Simulation summary

Q: What does PBEsol on rescaled r²SCAN geometries give for a freestanding 0.33 nm thick membrane with (101) surface orientation, made of tetragonal Pt2Si (I4/mmm) ([1-1-1] transport at 300 K, 3 atomic layers, two Pt-terminated surfaces with an as-cut outer Pt–Si interlayer distance of 0.82 Å) (remark: not checked against measurements)?
A: The ballistic Landauer conductance per width is 3.63 G₀/nm, the Sharvin conductance per unit area is 0.859 ×10¹⁵ S/m², the area-normalized ballistic conductance relative to bulk is 1.06 and the bulk-normalized conductivity (CRTA, same τ as bulk) is 0.740.

Task: estimate the DFT-LDA result for polar orthorhombic (Pca21) Hf0.5Zr0.5O2 with Ta on 12.5% of the cation sites and N on 6.25% of the anion sites (stress-free, one quasi-random Hf14Zr14Ta4O60N4 cell) (remark: not checked against measurements).
Answer: cell length a 5.184 Å, cell parameter b 4.977 Å and lattice constant c 5.007 Å

Q: What does r²SCAN+rVV10//rev-vdW-DF2 give for the reaction Ti(N(CH3)2)3Cp(NH)* → Ti(N(CH3)2)3(Cp)* + NH* on N/Ti-terminated TiN(100) (remark: the same calculation in rev-vdW-DF2 missed its lab check; a much lower path may exist)?
A: The activation barrier relative to the adsorbed reactant is 2.19 eV.

Q: What does LAK on r²SCAN geometries give for an O atom (bonded to 4 In; 3.25 Å from the defect) at interstitial H (charge -1; as H on metal; nearest metals In at 1.7 Å, In at 1.8 Å, In at 2.7 Å, Zn at 3.4 Å and Zn at 3.6 Å) in a-In-Zn-O (cation ratio In:Zn = 5:1) (remark: such values missed their lab check; a learned potential made the glass; usually not the lowest form at this charge)?
A: The ¹⁷O quadrupolar coupling constant C_Q is -1.62 MHz.

Task: estimate the BEEF-vdW on rescaled rev-vdW-DF2 geometries result for S penetration into Rh(100) (1.7 S atoms/nm², from the most stable surface site to the most stable site 2.15–4.3 Å below the surface) (remark: not checked against measurements; the saddle leads to a state with a displaced host atom).
Answer: overall barrier height excluding zero-point energy 4.45 eV

Task: estimate the r²SCAN result for an O atom (bonded to 2 Ga; 2.62 Å from the defect) at an O vacancy (charge +2; the missing O was bonded to 3 Ga; nearest metals Ga at 1.9 Å, Ga at 2.1 Å, Ga at 2.4 Å, Ga at 3.5 Å and Ga at 3.5 Å) in amorphous Ga2O3 (remark: not checked against measurements; a learned potential made the glass; without the cell's charged background, about 0.2 eV higher per unit of positive charge; with the core hole its sign may differ).
Answer: initial-state contribution to the O 1s binding energy shift from the average over O atoms in the defect-free film -0.73 eV and O 1s binding energy shift without final-state effects, relative to the same atom in the absence of the defect 0.35 eV

Q: What does HSE06 on r²SCAN+rVV10 geometries give for wurtzite-structure AlN containing 16.7 at.% calcium and 16.7 at.% zirconium relative to total cations ((0001) film, +1% biaxial strain, one Al32Ca8Zr8N48 SQS, lowest-barrier unconstrained switching path found, 48 f.u.)?
A: The calculated electronic band gap (at the transition state) is 3.1 eV.

Q: What does HISS give for interstitial-type H defect near the interface of a monoclinic ZrO2(001) layer on non-crystalline SiO2 (d = 1.5 Å from interface 1 into the a-SiO2, q = +1: bonded to 1 O, q = -1: bonded to 1 Si, Fermi level at the valence-band maximum of monoclinic ZrO2, relative to H2 molecules) (remark: one site in one model; includes a wider rearrangement of the stack; not converged with the cell's size; its depth differs with its charge; not checked against measurements)?
A: The E_form(q = +1) is -4.68 eV.

Task: estimate the rev-vdW-DF2 result for the band of the O-H stretch of hydrogen-bonded OH bonded to two Zn (one mode per cell) at the reacting site after the step O-H* + Si(OEt)4 → O-Si(OEt)3* + EtOH on a-InGaZnO4 terminated by OH at an areal density of 6.9 nm⁻² (A_cell = 1.2 nm²) (remark: one small patch, and a learned potential made the glass; the product may have lower forms).
Answer: mean bond length ⟨r⟩ of the stretching bonds 0.986 Å

Q: What does HSE give for the C–B complex (C_Si–B_Si) in 3C-SiC (F-43m) (most stable geometry for each charge state) (remark: the pair may not be bound; not checked against measurements)?
A: The trace of the relaxation volume tensor for q = -1, EF at the VBM is -16.1 Å3, the relaxation volume ΔV_rel of the -1 charge state, Fermi energy at the conduction band edge is -15.7 Å3, the minimum dE_f/dε over defect orientations for biaxial tensile strain in the (001) plane, q = -1, EF at the VBM is 306 meV/%, the upper bound over defect orientations of the formation energy change per unit tensile biaxial strain in the (001) plane, charge -1, Fermi level at VBM is 314 meV/%, the dE_f/dε for uniaxial stress ∥ [110] (ε > 0 in tension, q = -1, EF = E_VBM, min. over orientations) is 162 meV/% and the maximum strain derivative of the defect formation energy over orientations, uniaxial tension along [110], charge state -1, Fermi level at the VBM is 166 meV/%.

Task: estimate the HISS result for interstitial H near the Al2O3/In-terminated InP(001) interface (6.1 Å into the InP from interface 2, the lower cation-terminated (001) face of InP against Al2O3, bonded to 1 P at charge +1, bonded to 1 In at charge -1, Fermi level at the VBM of InP, against H2 molecules) (remark: one site in one model; its depth differs with its charge; not checked against measurements).
Answer: E_form(q = -1) 2.96 eV

Task: estimate the DD-PBE0 on HSE06 geometries result for the W–Lu complex (W_Hf–Lu_Hf) in monoclinic HfO2 (P2_1/c) (charge 0, spin 1/2, about C1 symmetry, nucleus: O with 1 W at 1.96 Å, 1 Hf at 2.04 Å and 1 Lu at 2.17 Å, 1.96 Å from the atom with the most spin).
Answer: isotropic ¹⁷O hyperfine constant A_iso 1.51 MHz, anisotropic part b of the ¹⁷O hyperfine interaction (A∥ = a_iso + 2b) -4.32 MHz, oxygen-17 quadrupole coupling constant (QCC) -2.96 MHz and spin density integrated over the atom's Voronoi cell 0.028 electrons